Simulation summary

ordered inverse spinel Zn2SnO4 [P4122], interstitial Ag by DFT-HSE06 => distance from the Ag atom to its nearest neighbour, O (charge +2) 2.04 Å, distance from the Ag atom to its nearest neighbour, O (charge +1) 2.09 Å
lithium and phosphorus co-doped AlN, hexagonal BN-like polymorph with planarity enforced, 8.33% and 8.33% of cation sites respectively, fully relaxed, single Al40Li4P4N48 SQS by HSE06 on r2SCAN+rVV10 geometries (remark: this method missed its lab check) => calculated band gap (counting any defect levels) 3.1 eV
ZnSe [F-43m], under uniaxial tension along [111], all other stress components relaxed by RPBE => true tensile stress (at 1% tensile strain) 0.86 GPa, true tensile stress (at 2.5% tensile strain) 2.08 GPa, true tensile stress (at 5% tensile strain) 3.99 GPa, true tensile stress (at 7.5% tensile strain) 5.56 GPa, true tensile stress (at 10% tensile strain) 6.60 GPa, true tensile stress (at 11.2% tensile strain) 6.75 GPa
the aqueous cleavage of the Si-N bond of Si(OH)3-NHSiH3 (a cluster model of silicon nitride) by OH⁻, 1 further explicit water, etchant at 1 mol/L, associative path by PBE0-D3(BJ)/SMD//B3LYP-D4 (remark: this method missed its lab check; with so few waters the separated reactants lie too high, so the etchant seems too reactive) => Gibbs energy of the reactant complex relative to the separated reactants (25 °C) -27.2 kJ/mol, Gibbs energy of the first transition state relative to the separated reactants (Si-O forms and H transfer, 25 °C) 27.5 kJ/mol, Gibbs energy of the first intermediate relative to the separated reactants (adduct, 25 °C) -8.8 kJ/mol, Gibbs energy of the second transition state relative to the separated reactants (H transfer, 25 °C) 24.1 kJ/mol, Gibbs energy of the second intermediate relative to the separated reactants (adduct, 25 °C) 25.8 kJ/mol, Gibbs energy of the product complex relative to the separated reactants (25 °C) -51.4 kJ/mol
monoclinic ZrO2, interstitial H adjacent to a La substitutional on Zr, charge -1, spin 1/2, about C1 symmetry, nucleus: Zr with 7 O at 2.14 to 2.23 Å and 1 H at 2.37 Å, with the most spin by PBEsol on HSE06 geometries (remark: hardly checked against measurements for such a metal; this charge is never the stable one; the orbital term is left out, and may be large; the isotropic part lacks core polarization) => axial ⁹¹Zr hyperfine coupling b (A∥ = a + 2b) -10.1 MHz
α-cristobalite SiO2(101) slab with 4.9 single Si–OH groups per square nanometer of surface, reaction O-AlMe(OiPr)* + NH3 → O-AlMe(NH2)* + iPrOH (co-reactant's ligand exchange; following O-H* + AlMe2(OiPr) → O-AlMe(OiPr)* + CH4; the grafted Al is bonded to one O and one OH of the surface), in-plane supercell area of 1.63 nm² by transition-state theory on rev-vdW-DF2//r2SCAN+rVV10 (remark: r2SCAN+rVV10 missed its lab check on barriers) => log10 of the rate of crossing the barrier in s⁻¹ (from the gas at 1 Torr, per free site, 100 °C) 4.3, log10 of the rate of crossing the barrier in s⁻¹ (from the gas at 1 Torr, per free site, 200 °C) 3.8, log10 of the rate of crossing the barrier in s⁻¹ (from the gas at 1 Torr, per free site, 300 °C) 3.5, log10 of the rate of crossing the barrier in s⁻¹ (from the gas at 1 Torr, per free site, 400 °C) 3.3, log10 of the rate constant of crossing the barrier in s⁻¹ (from the adsorbed state, 100 °C) 4.7, log10 of the rate constant of crossing the barrier in s⁻¹ (from the adsorbed state, 200 °C) 6.2
an intermediate of the gas-phase ligand exchange Ni(acac)2 + AlH(CH3)2 → NiH(acac) + Al(acac)(CH3)2, triplet, with both the old and the new bonds; acac: acetylacetonate by PBE0-D3(BJ)//ωB97X-D3(BJ) (remark: not checked against measurements; a ground state's spin is unsure) => enthalpy at 298 K relative to the separated reactants -149.4 kJ/mol
O vacancy with added 2 F near the interface of SiO2 on the polar faces of 4H-SiC, 0.7 Å into the amorphous SiO2 from interface 2, the C face (000-1) of 4H-SiC against SiO2 by DFT-r2SCAN (remark: one site in one model; not checked against measurements) => passivation reaction energy (negative if exothermic) exchanging atoms with F2 molecules (Fermi level at mid-gap of 4H-SiC) -7.18 eV, passivation reaction energy (negative if exothermic) from 2 HF, releasing H2 (Fermi level at mid-gap of 4H-SiC) -1.55 eV
bare (001) surface of the monoclinic polymorph of HfO2, ordered monolayer of the sulfonic acid C6H6O3S (R-SO3H → RSO3* + H*, R = phenyl, H* on a surface anion) by optB88-vdW on rev-vdW-DF2 geometries (remark: not checked against measurements; the surface may rebuild to a lower form; a small difference, which magnifies errors; at one density or more, includes a rearrangement of the surface) => reaction energy per added molecule (on going from 2.53 to 3.79 per nm², negative if favourable) -2.9 eV
ordered Hf0.5Zr0.5O2 [Pc], N substitutional on O, O site, 2 Hf + 2 Zr neighbours at a mean 2.19 Å, net moment 1 μB at charge 0 and 0 μB at charge -1, metastable form at charge 0 by HSE06 + one-dimensional multiphonon theory (remark: one charge is never the lowest (negative U); the host also self-traps holes; from an extrapolated curve; near or past the s-wave limit, so it only shows fast capture; depends on where the coupling is taken; such values missed their lab check badly, and real capture can be far faster) => direct multiphonon capture cross-section at 300 K (hole capture at charge -1) 2.2e-14 cm², direct multiphonon capture cross-section at 150 K (hole capture at charge -1) 3.4e-14 cm², direct multiphonon capture cross-section at 450 K (hole capture at charge -1) 1.8e-14 cm², direct multiphonon capture coefficient at 300 K (hole capture at charge -1) 1.6e-07 cm³/s, activation energy of the capture cross-section near 300 K (hole capture at charge -1) -0.01 eV
clean GaN(10-10) surface with an adsorbed Mo_6 cluster, lowest-energy isomer identified, without surface reaction by HSE06+D3(BJ)//r2SCAN+rVV10 (remark: the same calculation in r2SCAN+rVV10 missed its lab check; the intact adatom is only metastable; a larger cell may hold a lower, longer shape; the program warned about an electronic state; the flat form isn't level) => binding energy per atom against isolated adatoms (positive if bound) 1.47 eV
non-crystalline In2O3, O atom (neighbours In at 2.00 Å (which has 5 O), In at 2.08 Å (6 O), In at 2.11 Å (5 O)), defect-free, melt-quenched sample 7, broadened by 1 eV, energy scale aligned to the experimental peak of ZnO by r2SCAN with a full core hole (remark: not checked against measurements; a learned potential made the glass) => peak cross-section of the O K-edge absorption (1st of 3 peaks) 0.74 Mb, peak cross-section of the O K-edge absorption (2nd of 3 peaks) 0.98 Mb, peak cross-section of the O K-edge absorption (3rd of 3 peaks) 0.62 Mb
bare Cu(100), In atom (in CH3In; bonded to C, and to 4 Cu of the surface) of reacted InMe3 (split into CH3In (on Cu) and 2 × CH3 (on Cu)), coverage 0.99 per nm² by r2SCAN ΔSCF on r2SCAN+rVV10 geometries (remark: its lab check passed, but had no case like this; its calibration, in a metal, may not carry over; other products may be lower) => core-level In 3d5/2 binding energy (from the Fermi level, calibrated to one measured line) 444.14 eV
RhAl [Pm-3m], solute Cd atoms, rich limits from the elemental reference phases or the onset of spontaneous vacancy formation, neglecting secondary compound phases by optB86b-vdW on r2SCAN geometries (remark: the same calculation in r2SCAN missed its lab check) => equilibrium activation energy of diffusion by Al vacancies, from its most stable site (Rh-rich) 2.10 eV, equilibrium activation energy of diffusion by Al vacancies, from its most stable site (Al-rich) 3.83 eV
Cl on O's site in a stack of amorphous Ta2O5 between TiN(001) electrodes with 5.2 more O per nm², 2.2 Å from the electrode's outer plane at interface 1, at a site bonded to 1 Ta + 1 Ti, 8.6×10¹³ per cm² by DFT-r2SCAN (remark: one site in one model) => number of Bader electrons that the electrode gains from the defect 0.39, length of the Cl atom's shortest bond, to Ta 2.360 Å, Bader charge of the Cl atom -0.62 e
pristine Rh(111), ordered monolayer of the thiol C11H24S (R-SH → RS* + ½ H2, R = undecyl), 4.02 molecules/nm², 1 per cell by optB88-vdW on rev-vdW-DF2 geometries (remark: not checked against measurements; noisy by about 0.05 eV) => work function of the uncoated surface 5.46 eV